First-principles data

AlCl2F(ads) → AlCl2(ads) + F(ads) on Al-terminated Al3Ta(110) was studied in harmonic transition-state theory on rev-vdW-DF2 (remark: this method missed its lab check on barriers), where its base-10 logarithm of the forward reaction rate constant in s⁻¹ at 200 °C equals 6.0, its base-10 logarithm of the forward reaction rate constant in s⁻¹ at 300 °C equals 7.3, its base-10 logarithm of the forward reaction rate constant in s⁻¹ at 400 °C equals 8.2, its log10 of the reverse rate constant in s⁻¹ at 300 °C, per site at unit coverages equals 12.9 and its log10 of the reactive uptake coefficient per gas-surface collision at T = 300 °C equals 0.0.
decomposition of surface-bound CH4 to CH3* and H* on Ru/Si-terminated CsCl-type RuSi (110) was studied in harmonic transition-state theory on rev-vdW-DF2 (remark: this method missed its lab check on barriers), where its base-10 logarithm of the forward reaction rate constant in s⁻¹ at 200 °C equals 1.0, its base-10 logarithm of the forward reaction rate constant in s⁻¹ at 300 °C equals 2.7, its base-10 logarithm of the forward reaction rate constant in s⁻¹ at 400 °C equals 3.8, its log10 of the reverse rate constant in s⁻¹ at 300 °C, per site at unit coverages equals 8.3 and its log10 of the reactive uptake coefficient per gas-surface collision at T = 300 °C equals -8.8.
the reaction SiClI2* → SiClI* + I* on Si-terminated ZrSi2(021) (axes c < a < b) was studied in harmonic transition-state theory on r2SCAN+rVV10//rev-vdW-DF2 (remark: the same calculation in rev-vdW-DF2 missed its lab check on barriers), where its base-10 logarithm of the forward reaction rate constant in s⁻¹ at 200 °C equals 9.1, its base-10 logarithm of the forward reaction rate constant in s⁻¹ at 300 °C equals 9.7, its base-10 logarithm of the forward reaction rate constant in s⁻¹ at 400 °C equals 10.2 and its log10 of the reverse rate constant in s⁻¹ at 300 °C, per site at unit coverages equals 0.5.
Within harmonic transition-state theory on r2SCAN+rVV10//rev-vdW-DF2, the decomposition of Al(CH3)2Cl* to Al(CH3)Cl* + CH3* on the (110) face of NiAl terminated by both aluminum and nickel and carrying 12.8 Al adatoms per square nanometer (0.94 nm² cell) (remark: the same calculation in rev-vdW-DF2 missed its lab check on clean surfaces' barriers; may be too fast, as any rise to the separated fragments isn't counted) is found to have a base-10 logarithm of the forward reaction rate constant in s⁻¹ at 200 °C of 10.7, a base-10 logarithm of the forward reaction rate constant in s⁻¹ at 300 °C of 11.0, a base-10 logarithm of the forward reaction rate constant in s⁻¹ at 400 °C of 11.2 and a log10 of the reactive uptake coefficient per gas-surface collision at T = 300 °C of 0.0.
the reaction Rh(acac)3* + H* → Rh(acac)2* + Hacac* on Rh(111) precovered with 7.6 H per nm² (1.57 nm² cell, Hacac: acetylacetone (enol), acac: acetylacetonate) was studied in harmonic transition-state theory on RPBE//rev-vdW-DF2 (remark: the barrier may be too high, as the path starts above the reactants' lowest state; DFT didn't follow the whole path; may be too fast, as any rise to the separated fragments isn't counted), where its 200 °C forward rate constant per site at unit coverages, log10(k/s⁻¹) equals -2.6, its 300 °C forward rate constant per site at unit coverages, log10(k/s⁻¹) equals 0.5 and its 400 °C forward rate constant per site at unit coverages, log10(k/s⁻¹) equals 2.7.
Within harmonic transition-state theory on rev-vdW-DF2, the reaction SiCl2OH* → SiCl2* + OH* on Si-terminated Mo3Si(110) (remark: this method missed its lab check on barriers) is found to have a base-10 logarithm of the forward reaction rate constant in s⁻¹ at 200 °C of 6.2, a base-10 logarithm of the forward reaction rate constant in s⁻¹ at 300 °C of 7.3, a base-10 logarithm of the forward reaction rate constant in s⁻¹ at 400 °C of 8.1 and a log10 of the reverse rate constant in s⁻¹ at 300 °C, per site at unit coverages of 9.9.
Ru(CH2C(CH)CH2)(CO)3(ads) → Ru(CO)3(ads) + CH2C(CH)CH2(ads) on Ru(10-15) was studied in harmonic transition-state theory on r2SCAN+rVV10//rev-vdW-DF2 (remark: the same calculation in rev-vdW-DF2 missed its lab check on barriers; the barrier may be too low, as DFT didn't follow the whole path), where its base-10 logarithm of the forward reaction rate constant in s⁻¹ at 200 °C equals 9.4, its base-10 logarithm of the forward reaction rate constant in s⁻¹ at 300 °C equals 10.0, its base-10 logarithm of the forward reaction rate constant in s⁻¹ at 400 °C equals 10.4 and its log10 of the reverse rate constant in s⁻¹ at 300 °C, per site at unit coverages equals 3.7.
Within harmonic transition-state theory on rev-vdW-DF2, the reaction Ir(cod)(Cp)* → Ir(Cp)* + cod* on Ir(111) (cod: 1,5-cyclooctadiene) (remark: this method missed its lab check on barriers; DFT didn't follow the whole path) is found to have a base-10 logarithm of the forward reaction rate constant in s⁻¹ at 200 °C of -4.0, a base-10 logarithm of the forward reaction rate constant in s⁻¹ at 300 °C of -0.9, a base-10 logarithm of the forward reaction rate constant in s⁻¹ at 400 °C of 1.3, a log10 of the reverse rate constant in s⁻¹ at 300 °C, per site at unit coverages of -19.5 and a log10 of the reactive uptake coefficient per gas-surface collision at T = 300 °C of -8.1.